DFT results

r2SCAN+D3(BJ) run on Zr₃S₃Se₂Te in P3m1, Ta_Zr (next to 6 S), 1 in 12 finished: substitutional energy = 2.55 eV
DFT (r2SCAN) run on SrHfP₂O₈ in C2/m, Ge_P, 1 in 6 finished: substitutional energy = 5.20 eV
DFT (r2SCAN) run on Sr₃LaTaAl₃O₁₂ in Amm2, Sn_Al (site 2 of 2), 1 in 6 (remark: doubtful) finished: substitutional energy = 2.28 eV
DFT (PBEsol) run on Bi₂Sn₃As₆ in Cm, Pb_Sn (site 3 of 3), 1 in 9 finished: substitutional energy = 0.08 eV
r2SCAN+rVV10 run on GaAl₃N₄ in P2₁, In_Ga, 1 in 4 (remark: doubtful: it includes the strain energy of another functional's geometry) finished: substitutional energy = 1.54 eV
PET-OMAD-S (machine-learned potential) run on CoNiCuAl₂ in P3m1, Li_Cu, 1 in 6 finished: substitutional energy = 0.36 eV
DFT (PBEsol) run on MgCd5S6 in P3m1, Te substituting for S (site 2 of 6), 1 in 18 finished: substitutional energy = 0.79 eV
DFT (r2SCAN) run on Hf₂Si in I4/mcm, Li_Hf, 1 in 16 finished: substitutional energy = 2.57 eV
PET-MAD-S 1.6 (machine-learned potential) run on Y₂Ni₄AlSi₃ in C222, Bi_Si (4-fold site), 1 in 9 finished: substitutional energy = 1.91 eV
DFT (r2SCAN) run on Ta₆Mo in I4/mmm, Nb_Ta (site 2 of 3), 1 in 30 finished: substitutional energy = -0.03 eV
DFT (PBEsol) run on L12 Mn3Ge in Pm-3m, Re substituting for Mn, 1 in 24 finished: substitutional energy = 0.33 eV
hybrid DFT (HSE06) run on 4Hb-TaSe2 in P63/mmc, Y substituting for Ta (site 2 of 2), 1 in 12 (remark: doubtful: it includes the strain energy of another functional's geometry) finished: substitutional energy = -0.75 eV
DFT (PBEsol) run on YPt₄Ga₂Al in R3̄m, Si_Al, 1 in 4 finished: substitutional energy = 0.63 eV
MS1 run on MgInAlTe₄ in I4̄, Pb_In, 1 in 5 (remark: doubtful: it includes the strain energy of another functional's geometry) finished: substitutional energy = 1.04 eV
DFT (PBEsol) run on Ag₄CdGe₂S₇ in Cc, Ca_Ag (site 4 of 4), 1 in 8 finished: substitutional energy = -2.65 eV
DFT (LDA) run on HgWO4 in C2/c, Al substituting for Hg, 1 in 4 (remark: doubtful: it includes the strain energy of another functional's geometry) finished: substitutional energy = -4.05 eV
PET-OMat-S (machine-learned potential) run on Pd7Ag5 in Pmm2, Li substituting for Pd (site 1 of 5), 1 in 21 finished: substitutional energy = -0.86 eV
DFT (LDA) run on Zr₃Ni in Cmcm, Zn_Ni, 1 in 6 (remark: doubtful: it includes the strain energy of another functional's geometry) finished: substitutional energy = 0.86 eV
DFT (r2SCAN) run on MgRh₂PdB in P2/m, Li_Pd, 1 in 6 finished: substitutional energy = -0.01 eV
DFT (PBEsol) run on Ba2LaRuO6 in R-3, Lu substituting for Ba, 1 in 6 (remark: not the ground state) finished: substitutional energy = -0.95 eV
DFT (PBEsol) run on Ba3NiO4 in R-3c, N substituting for O (next to 6 Ba), 1 in 16 finished: substitutional energy = 5.42 eV
rVV10 run on SiSe2 in P21/c, Pb substituting for Si (site 2 of 2), 1 in 8 finished: substitutional energy = 1.25 eV
PET-MAD-S 1.6 (machine-learned potential) run on Pt9CuZn2 in P4/mmm, Mg substituting for Zn, 1 in 8 finished: substitutional energy = -0.96 eV
DFT (PBEsol) run on Nb₆RuAu in Pm3̄, Co_Ru, 1 in 4 finished: substitutional energy = 0.76 eV
hybrid DFT (HSE06) run on Ba₂CuZn in P6₃/mmc, Fe_Cu, 1 in 8 (remark: doubtful) finished: substitutional energy = 1.13 eV
PET-OMAD-S (machine-learned potential) run on Ba₂PdCuN in P4/mmm, Cl_N, 1 in 6 finished: substitutional energy = -0.67 eV
r2SCAN+D3(BJ)-ATM run on Sr2YAsO6 in R-3, Si substituting for As, 1 in 4 finished: substitutional energy = -2.17 eV
DFT (PBEsol) run on Y₂C₃N₆ in P1̄, Au_Y, 1 in 6 finished: substitutional energy = 9.38 eV
SevenNet-0 (machine-learned potential) run on Ti₄GaN₂ in Cmcm, Ge_Ga, 1 in 6 finished: substitutional energy = -0.49 eV
PET-OMat-S (machine-learned potential) run on Ti₃Sn in Pm3̄m, Lu_Sn, 1 in 8 finished: substitutional energy = 2.20 eV
HSE06+D3(BJ) run on TaAt₄ in C2/m, Te_At (site 3 of 3), 1 in 24 (remark: doubtful: it includes the strain energy of another functional's geometry) finished: substitutional energy = 1.36 eV
DFT (r2SCAN) run on LaIr₄Zn₈ in C2/m, Hg_Zn (next to 4 Ir and 6 Zn), 1 in 16 finished: substitutional energy = 1.08 eV